First-principles data

Crystal	Space group	Theory	Result
rhombohedral germane	R-3m, rhombohedral	r2SCAN+rVV10	E_form 0.30 eV atom⁻¹
tetragonal cesium difluorophosphate	I41md, tetragonal	HSE06 hybrid DFT	calculated smallest direct gap 6.98 eV